First-principles data

At the r2SCAN+rVV10 level, the etch step (*Si)3CH + H2O(g) → (*Si)2CH2 + *Si(OH) (H2O breaking the C-Si back bond) on H-covered 4H-SiC(000-1) with one adatom bound to each topmost C (0.98 nm² supercell) (remark: on the hexagonally stacked one of this polytype's two terraces) shows a vibrational zero-point correction to ΔE_ads of the unreacted molecule of 0.03 eV. At the r2SCAN+rVV10 level, the etch step Cl(g) → Cl (on its neighbour Si), with the surface's Si-Si parted (the first reaction of Cl• near the C-Si back bond of (*Si)2CCl2; once the site has reacted with 1 Cl2; C in place of the reacting Si atom) on Si(100)-(2×1) slab fully Cl-capped at the dimers, one Cl per dimer atom (surface unit cell of 1.18 nm²) (remark: includes the strain of a crowded layer; without the halogen atom's spin-orbit coupling) shows a change in zero-point energy on adsorption, before reaction of 0.01 eV. At the r2SCAN+rVV10 level, the reaction BH3(g) + Cl* → BH2* + HCl(g) (exchange with a surface group; the two bonds swap partners) at a surface Sn atom next to Ge on chlorine-passivated germanium (001) surface with 2×1 periodicity (surface cell area 2.56 nm²) shows a zero-point vibrational contribution to ΔE_ads in the pre-reaction state of 0.10 eV and a ZPE(separated products) − ZPE(separated reactants) of 0.01 eV. According to r2SCAN+rVV10, the reaction Mg-O-H* + SiH3(NiPr2) → Mg-O-SiH3* + HNiPr2 (next cycle's ligand exchange; following O-H* + MgCp2 → O-Mg(C5H5)* + CpH and then O-Mg(C5H5)* + H2O → O-Mg(OH)* + CpH; the grafted Mg is bonded to two O and one OH of the surface) on α-cristobalite SiO2(101) with 4.9 single silanols per nm² (1.63 nm² cell) (remark: includes a rearrangement of the surface; the reference surface relaxed to a lower form; the starting fragment isn't quite the equation's; the surface rearranged as it relaxed) has a ΔZPE_ads (pre-reaction state) of -0.01 eV.